compound & case & functional & remark & smallest-magnitude principal value of the ¹¹⁹Sn hyperfine tensor [MHz] & intermediate-magnitude principal value of the ¹¹⁹Sn hyperfine tensor [MHz] & principal ¹¹⁹Sn hyperfine coupling constant of largest magnitude [MHz] \\
\hline
rutile stannic oxide & substitutional C on the O site, charge -1, spin 1/2, about C2v symmetry, nucleus: Sn with 5 O at 2.06 to 2.12 Å and 1 C at 2.08 Å, 2.08 Å from the atom with the most spin, mean of 3 alike & DFT-HSE06 & the isotropic part lacks core polarization & 638 & 666 & 689 \\